r2SCAN + transition-state theory with r2SCAN vibrations gives the Si-site vacancy at the Si-terminated surface of the MnP-type IrSi(011) slab (ideal cut, lowest-energy termination) (remark: this method missed its lab check on pure metals' adatoms; the perfect crystal would probably distort at 0 K; a lower path may exist; the crystal distorts easily, so it may depend on the cell; may not be converged with the cell's size) a log10(δD_s / cm³ s⁻¹) at 100 °C along [100], stoichiometric crystal of -58.6, a log10(δD_s / cm³ s⁻¹) at 300 °C along [100], stoichiometric crystal of -40.9 and a log10(δD_s / cm³ s⁻¹) at 400 °C along [100], stoichiometric crystal of -36.0.
PBEsol + transition-state theory with r2SCAN vibrations predicts that the Ni vacancy on Si-terminated fluorite NiSi2(111) (ideal cut, lowest-energy termination) (remark: the same calculation in r2SCAN missed its lab check on pure metals' adatoms; which defect holds an off-stoichiometry is unsure; a lower path may exist; a lower form of the defect may exist; this ideal face wouldn't be stable in equilibrium) has a log₁₀ δD (surface mass transport, cm³/s, 100 °C, stoichiometric) of -43.8, a log₁₀ δD (surface mass transport, cm³/s, 300 °C, stoichiometric) of -31.1 and a log₁₀ δD (surface mass transport, cm³/s, 400 °C, stoichiometric) of -27.6.